Calculated properties

We ran RPBE//r2SCAN+rVV10 on the etch step (*Ge)(*GeH)GeF2 + HF(g) + H2O(g) → (*GeH)GeF3 + *GeH + H2O(g) (HF breaking the Ge-Ge back bond, with H2O as the proton's relay; once the site has reacted with 1 HF) on H/Ge(110) at a coverage of one H on every top-layer Ge atom (1.36 nm² supercell) (remark: not checked against measurements) and found that its pre-reaction coadsorption energy of the two molecules (negative values indicate binding) is -0.46 eV and its energy of the separated products relative to the separated reactants for the best site found is -0.59 eV.
When the etch step (*NH)2(*O)SiF + HF(g) + NH3(g) → (*NH)(*O)SiF2 + *NH2 + NH3(g) (HF breaking the Si-N back bond, with NH3 as the proton's relay) on non-crystalline Si2N2O with functional groups at areal densities of 1.7 nm⁻² (NH2), 3.4 nm⁻² (OH) and 3.4 nm⁻² (NH) (1.18 nm² cell, at the silicon atom that initially has bonds of 1.59 Å to fluorine, 1.64 Å to oxygen and 1.69 and 1.71 Å to nitrogen and loses the 1.71 Å bond) is calculated with RPBE//r2SCAN+rVV10 (remark: not checked against measurements; a proton is already shared or passed in the adsorbed state; one patch of a glass that a learned potential made; one site of one small amorphous model; the surface is metastable, as it has a lower form), the pre-reaction coadsorption energy of the two molecules (negative values indicate binding) is -0.84 eV.
When the etch step (*O)Si(CH3)3 + HF(g) + NH3(g) → *OH + NH3(g) + SiF(CH3)3(g) (HF breaking the last Si-O back bond, with NH3 as the proton's relay) on trimethylsilylated α-cristobalite SiO2(101) with 2.4 OSiMe3 and 2.4 OH per nm² (surface unit cell of 1.63 nm²) is calculated with rev-vdW-DF2//r2SCAN+rVV10 (remark: not checked against measurements; a proton is already shared or passed in the adsorbed state), the ΔE_co-ads of the two molecules prior to reaction (negative means binding) is -1.48 eV.
When the etch step (*N)2SiF2 + HF(g) + H2O(g) → (*N)SiF3 + *NH + H2O(g) (HF breaking the Si-N back bond, with H2O as the proton's relay; once the site has reacted with 1 HF) on a-Si3N4 with 4.3 NH2/nm² and 4.3 NH/nm² (cleavage of the 1.71 Å bond of the Si initially coordinated by F at 1.59 and 1.60 Å and N at 1.71 and 1.73 Å, cell area 1.16 nm²) is calculated with HSE06-D3(BJ)//r2SCAN+rVV10 (remark: not checked against measurements; a proton is already shared or passed in the adsorbed state; one patch of a glass that a learned potential made; one site of one small amorphous model; the surface is metastable, as it has a lower form), the pre-reaction coadsorption energy of the two molecules (negative values indicate binding) is -1.30 eV.